Compound	Symmetry	Theory	Volume [Å³ per atom]
Cs$_2$RbAsF$_6$	Fm$\bar{3}$m	SevenNet-l3i5 (machine-learned potential)	22.1